* CoNiSi4 [Pmmn], -1.5% biaxial strain in the (100) plane: WC volume 12.6 Å³/atom
* Hg2Te3Zn [Cmc21]: PET-MAD-S 1.6+D3(BJ) (machine-learned potential) volume 32.3 Å³/atom